| compound | case | functional | remark | adsorption energy for molecular (undissociated) adsorption, negative if favourable [eV] |
|---|---|---|---|---|
| bare Ru(0001) | methoxytrimethylsilane adsorbed, 1.01 nm² cell | RPBE//r²SCAN+rVV10 | not checked against measurements | 0.65 |
| amorphous Al2O3 with 7.2 OH per nm² | isopropoxodimethylaluminium adsorbed on a full inhibitor layer of acetic acid (bound by AcOH + OH* → C2H3O2* + H2O; 5.4 per nm²), 1.11 nm² cell | r²SCAN+rVV10 | not checked against measurements; one patch of a glass that a learned potential made; the reference layer relaxed to a lower form; the slab has a lower form | -1.52 |